Computed values

Crystal	System	Theory	Remark	Electron-impact ionization rate coefficient (Maxwellian electrons, kT = 2 eV) [m³/s]	Electron-impact ionization rate coefficient (Maxwellian electrons, kT = 3 eV) [m³/s]	Electron-impact ionization rate coefficient (Maxwellian electrons, kT = 5 eV) [m³/s]	Electron-impact ionization rate coefficient (Maxwellian electrons, kT = 10 eV) [m³/s]
gaseous CoEt(CO)3	name: tricarbonyl(ethyl)cobalt	binary-encounter-Bethe (BEB) theory on Hartree-Fock orbitals with an ωB97M-V threshold	not checked against measurements; its ionization threshold is unsure; Hartree-Fock's electronic state may differ from DFT's	5.3e-16	3e-15	1.7e-14	8.9e-14
gaseous MnI3	name: manganese triiodide	binary-encounter-Bethe (BEB) theory on Hartree-Fock orbitals with an ωB97M-V threshold	not checked against measurements; its ionization threshold is unsure; Hartree-Fock's electronic state may differ from DFT's; spin-contaminated	8.7e-16	6.5e-15	3.7e-14	1.6e-13
gaseous SiBrI	name: bromoiodosilylene	binary-encounter-Bethe (BEB) theory on Hartree-Fock orbitals with an ωB97M-V threshold	not checked against measurements	6.1e-16	4.5e-15	2.5e-14	1.1e-13
gaseous IrCl(PF3)2	name: chlorobis(trifluorophosphine)iridium	binary-encounter-Bethe (BEB) theory on Hartree-Fock orbitals with an ωB97M-V threshold	not checked against measurements; Hartree-Fock's electronic state may differ from DFT's	2.9e-16	2.4e-15	1.7e-14	9.6e-14
gaseous GaMe2(Me-amd)	name: (N,N'-dimethylacetamidinato)dimethylgallium	binary-encounter-Bethe (BEB) theory on Hartree-Fock orbitals with an ωB97M-V threshold	not checked against measurements	7.4e-16	4.9e-15	3e-14	1.5e-13
gaseous Mo(PMe3)	name: (trimethylphosphine)molybdenum	binary-encounter-Bethe (BEB) theory on Hartree-Fock orbitals with an ωB97M-V threshold	not checked against measurements; Hartree-Fock's electronic state may differ from DFT's; a ground state's spin is unsure	4.6e-15	1.6e-14	5.3e-14	1.8e-13
gaseous Hf(SiCl3)Cl3	name: trichloro(trichlorosilyl)hafnium	binary-encounter-Bethe (BEB) theory on Hartree-Fock orbitals with an ωB97M-V threshold	not checked against measurements; Hartree-Fock's electronic state may differ from DFT's	3.4e-16	3.5e-15	2.7e-14	1.6e-13
gaseous AlMeI2	name: diiodo(methyl)aluminium	binary-encounter-Bethe (BEB) theory on Hartree-Fock orbitals with an ωB97M-V threshold	not checked against measurements	7.1e-16	5.4e-15	3.1e-14	1.4e-13
gaseous W(NtBu)	name: (tert-butylimido)tungsten	binary-encounter-Bethe (BEB) theory on Hartree-Fock orbitals with an ωB97M-V threshold	not checked against measurements; Hartree-Fock's electronic state may differ from DFT's	1.4e-15	6.9e-15	3.2e-14	1.4e-13
gaseous AlH2(NiPr2)	name: (diisopropylamido)dihydridoaluminium	binary-encounter-Bethe (BEB) theory on Hartree-Fock orbitals with an ωB97M-V threshold	not checked against measurements	5.5e-16	4.1e-15	2.7e-14	1.5e-13
gaseous NMe2Pr	name: N,N-dimethylpropylamine	binary-encounter-Bethe (BEB) theory on Hartree-Fock orbitals with an ωB97M-V threshold	not checked against measurements	4e-16	2.9e-15	1.9e-14	1e-13
gaseous IrH(CO)4	name: tetracarbonylhydridoiridium	binary-encounter-Bethe (BEB) theory on Hartree-Fock orbitals with an ωB97M-V threshold	not checked against measurements; Hartree-Fock's electronic state may differ from DFT's	4e-16	2.8e-15	1.7e-14	9.1e-14
gaseous In(AsH3)	name: (arsine)indium	binary-encounter-Bethe (BEB) theory on Hartree-Fock orbitals with an ωB97M-V threshold	not checked against measurements	3.4e-15	1.2e-14	3.9e-14	1.2e-13
gaseous SbBr2(NH2)	name: amidodibromoantimony	binary-encounter-Bethe (BEB) theory on Hartree-Fock orbitals with an ωB97M-V threshold	not checked against measurements	4.5e-16	3.7e-15	2.3e-14	1.1e-13
gaseous In(OAc)	name: (acetato)indium	binary-encounter-Bethe (BEB) theory on Hartree-Fock orbitals with an ωB97M-V threshold	not checked against measurements	3.1e-16	2.2e-15	1.3e-14	6.8e-14
gaseous Nb(NtBu)(OH)2	name: (tert-butylimido)dihydroxoniobium	binary-encounter-Bethe (BEB) theory on Hartree-Fock orbitals with an ωB97M-V threshold	not checked against measurements; Hartree-Fock's electronic state may differ from DFT's	6.6e-16	4.3e-15	2.6e-14	1.3e-13
gaseous Ge(NH2)2	name: diamidogermanium	binary-encounter-Bethe (BEB) theory on Hartree-Fock orbitals with an ωB97M-V threshold	not checked against measurements; its ionization threshold is unsure	3.7e-16	2.6e-15	1.5e-14	6.7e-14
gaseous TaO(OH)2	name: dihydroxooxotantalum	binary-encounter-Bethe (BEB) theory on Hartree-Fock orbitals with an ωB97M-V threshold	not checked against measurements; Hartree-Fock's electronic state may differ from DFT's	2.4e-16	1.7e-15	1e-14	5.5e-14
gaseous Bi(NH2)	name: amidobismuth	binary-encounter-Bethe (BEB) theory on Hartree-Fock orbitals with an ωB97M-V threshold	not checked against measurements	8.7e-16	4.5e-15	2e-14	7.5e-14
gaseous MoF5(NH2)	name: amidopentafluoromolybdenum	binary-encounter-Bethe (BEB) theory on Hartree-Fock orbitals with an ωB97M-V threshold	not checked against measurements; Hartree-Fock's electronic state may differ from DFT's	3.6e-17	4.4e-16	4.6e-15	3.8e-14
gaseous Se(NH2)(NEtMe)	name: amido(ethylmethylamido)selenium	binary-encounter-Bethe (BEB) theory on Hartree-Fock orbitals with an ωB97M-V threshold	not checked against measurements	6.4e-16	4.3e-15	2.5e-14	1.2e-13
gaseous Ga(O2CH)	name: (formato)gallium	binary-encounter-Bethe (BEB) theory on Hartree-Fock orbitals with an ωB97M-V threshold	not checked against measurements	1.9e-16	1.4e-15	8.8e-15	4.6e-14
gaseous Rh(NO)	name: nitrosylrhodium	binary-encounter-Bethe (BEB) theory on Hartree-Fock orbitals with an ωB97M-V threshold	not checked against measurements; its ionization threshold is unsure; Hartree-Fock's electronic state may differ from DFT's	5.4e-16	3.3e-15	1.7e-14	7.2e-14
gaseous SnO	name: tin monoxide	binary-encounter-Bethe (BEB) theory on Hartree-Fock orbitals with an ωB97M-V threshold	not checked against measurements; its ionization threshold is unsure	2.3e-16	1.7e-15	1e-14	4.6e-14
gaseous W(CO)3(N2)	name: tricarbonyl(dinitrogen)tungsten	binary-encounter-Bethe (BEB) theory on Hartree-Fock orbitals with an ωB97M-V threshold	not checked against measurements; its ionization threshold is unsure; Hartree-Fock's electronic state may differ from DFT's	1.1e-15	5.7e-15	2.7e-14	1.2e-13
gaseous ZrCl4(thf)	name: tetrachloro(tetrahydrofuran)zirconium	binary-encounter-Bethe (BEB) theory on Hartree-Fock orbitals with an ωB97M-V threshold	not checked against measurements; Hartree-Fock's electronic state may differ from DFT's	3.6e-16	3.8e-15	2.9e-14	1.7e-13
gaseous Co(allyl)	name: (allyl)cobalt	binary-encounter-Bethe (BEB) theory on Hartree-Fock orbitals with an ωB97M-V threshold	not checked against measurements; its ionization threshold is unsure; Hartree-Fock's electronic state may differ from DFT's	9.1e-16	4.5e-15	2.1e-14	8.7e-14
gaseous GaMe2(dmae)	name: (2-dimethylaminoethoxo)dimethylgallium	binary-encounter-Bethe (BEB) theory on Hartree-Fock orbitals with an ωB97M-V threshold	not checked against measurements	4.9e-16	3.8e-15	2.5e-14	1.4e-13
gaseous C2F5CN	name: pentafluoropropionitrile	binary-encounter-Bethe (BEB) theory on Hartree-Fock orbitals with an ωB97M-V threshold	not checked against measurements; its ionization threshold is unsure	2.3e-17	3.6e-16	4.1e-15	3.5e-14
gaseous Cu(NEt2)	name: (diethylamido)copper	binary-encounter-Bethe (BEB) theory on Hartree-Fock orbitals with an ωB97M-V threshold	not checked against measurements; Hartree-Fock's electronic state may differ from DFT's	9.5e-16	4.9e-15	2.4e-14	1.1e-13
gaseous NbOF2	name: difluorooxoniobium	binary-encounter-Bethe (BEB) theory on Hartree-Fock orbitals with an ωB97M-V threshold	not checked against measurements; Hartree-Fock's electronic state may differ from DFT's	1e-16	8e-16	5.7e-15	3.5e-14
gaseous Ni(EtCp)H	name: (ethylcyclopentadienyl)hydridonickel	binary-encounter-Bethe (BEB) theory on Hartree-Fock orbitals with an ωB97M-V threshold	not checked against measurements; its ionization threshold is unsure; Hartree-Fock's electronic state may differ from DFT's	6.8e-16	4.5e-15	2.6e-14	1.3e-13